DFT results

crystal & system & functional & remark & minimum bond length from adsorbed-species hydrogen to surface molybdenum [Å] & H–H bond distance in the adsorbate [Å] \\
\hline
H$_2$ on the (321) surface of molybdenum precovered with 5.4 SiCl species per nm² & slab cell with a surface area of 1.11 nm² & rev-vdW-DF2 & an adsorbed state may be short-lived; it may split as it lands; the layer is metastable & 1.95 & 0.83 \\